DFT results

1. RbLaO₂(101̄4) (R3̄m)/CaF₂(110) (Fm3̄m) heterostructure, fit 3: r²SCAN+rVV10 with HSE06 band edges band offset VBM(RbLaO₂) − VBM(CaF₂) 3.43 eV, band offset CBM(RbLaO₂) − CBM(CaF₂) -1.31 eV
2. film of NbN(100) (Fm3̄m) on MgO(100) (Fm3̄m): r²SCAN+rVV10 smallest cross-interface atomic separation 2.59 Å, interface dipole (ID) 0.598 eV
3. BaSnF₄ (2L): r²SCAN+rVV10 work of adhesion (W_ad) 0.320 J m-2, in-plane interlayer spring constant per unit area (k_∥) 19.7 GPa/nm, vertical separation Δz from the lower layer's top atom to the upper layer's bottom atom 2.60 Å
4. W₃Zr–amorphous Al₂O₃ interface: r²SCAN (remark: a learned potential made the glass; this method failed a lab check: effective work function on HfO₂) eWF 3.87 eV
5. film of TlAgTe(001) (Pnma) on GaN(110) (F4̄3m): r²SCAN+rVV10 ideal work of separation (W_sep) 0.890 J m-2, smallest cross-interface atomic separation 2.18 Å, interface dipole (ID) -0.0211 eV
6. 4H SiC(112̄0)/RbAlF₄(001) (P4/mbm) heterostructure: r²SCAN+rVV10 with HSE06 band edges band offset VBM(SiC) − VBM(RbAlF₄) 1.51 eV, band offset CBM(SiC) − CBM(RbAlF₄) -5.00 eV
7. film of Si(110) (Fd3̄m) on BiVO₄(010) (Pbcn): r²SCAN+rVV10 ideal work of separation (W_sep) 1.68 J m-2, smallest cross-interface atomic separation 1.67 Å, interface dipole (ID) -0.120 eV
8. P6/mmm SrPd5(0001) on P63/mmc Ru(10-11), fit 4: r²SCAN+rVV10 ideal work of separation (W_sep) 4.29 J m-2, smallest cross-interface atomic separation 2.56 Å, contact potential difference Φ(SrPd₅) − Φ(Ru) 0.00755 eV
9. film of PtSn(101̄1) (P6₃/mmc) on MnO(100) (Fm3̄m): r²SCAN+rVV10 smallest cross-interface atomic separation 2.12 Å, interface dipole (ID) 1.25 eV
10. BN(0001) (P6₃/mmc)/CaB₂O₄(101) (Pbcn) heterostructure: r²SCAN+rVV10 with HSE06 band edges band offset VBM(BN) − VBM(CaB₂O₄) 1.92 eV, band offset CBM(BN) − CBM(CaB₂O₄) 0.221 eV
11. CaLa5S8 (I-4): r²SCAN weight gain in the first step of magnesium uptake 4.9 %
12. KI(110) (Fm3̄m)/InP(110) (F4̄3m) heterostructure: r²SCAN+rVV10 with HSE06 band edges band offset VBM(KI) − VBM(InP) -1.87 eV, band offset CBM(KI) − CBM(InP) 1.46 eV